Simulation summary

When a (0001) slab of rhombohedral Co (R-3m) (6.7 Å slab) is calculated with PBEsol+DMFT, the largest lasting magnetic moment of any d shell in the paramagnetic regime is 1.579 μB, the maximum short-time (τ = 0) d-shell moment is 1.877 μB and the effective mass enhancement is 3.346.
When orthorhombic Sr2MoO4 (Fmmm) is calculated with PBEsol+DMFT, the largest lasting magnetic moment of any d shell in the paramagnetic regime is 0.869 μB, the maximum short-time (τ = 0) d-shell moment is 1.854 μB and the effective mass enhancement is 2.048.
When tetragonal NbW4 (I4/m) is calculated with PBEsol+DMFT, the largest lasting magnetic moment of any d shell in the paramagnetic regime is 0.012 μB, the maximum short-time (τ = 0) d-shell moment is 1.699 μB and the effective mass enhancement is 1.015.
When a (101) slab of Z-phase NbCrN (11.1 Å slab) is calculated with PBEsol+DMFT, the largest lasting magnetic moment of any d shell in the paramagnetic regime is 1.242 μB, the maximum short-time (τ = 0) d-shell moment is 2.472 μB and the effective mass enhancement is 1.569.
When orthorhombic ScZr2NbC4 (Imma) is calculated with PBEsol+DMFT, the largest lasting magnetic moment of any d shell in the paramagnetic regime is 0.072 μB, the maximum short-time (τ = 0) d-shell moment is 1.645 μB and the effective mass enhancement is 1.009.
We ran PBEsol+DMFT on a slab model of the (100) surface of Ir8Rh (film thickness ~8 Å, {110}-oriented with respect to the parent cubic axes, Co in place of the outermost Ir) and found that its largest lasting magnetic moment of any d shell in the paramagnetic regime is 1.293 μB, its maximum short-time (τ = 0) d-shell moment is 1.812 μB and its effective mass enhancement is 2.273.
When tetragonal TaMnIr2 (P4/mmm) is calculated with PBEsol+DMFT, the largest lasting magnetic moment of any d shell in the paramagnetic regime is 3.003 μB and the maximum short-time (τ = 0) d-shell moment is 3.302 μB.
We ran PBEsol+DMFT on Fe2NiGa inverse Heusler alloy and found that its largest lasting magnetic moment of any d shell in the paramagnetic regime is 2.378 μB and its maximum short-time (τ = 0) d-shell moment is 2.643 μB.